Computed values

r²SCAN predicts that Ba3Zn2In3 in Cmcm has a states at the Fermi level of 0.54 per eV per atom.
r²SCAN predicts that Sc4SiC2S in P-6m2 has a states at the Fermi level of 0.086 per eV per atom.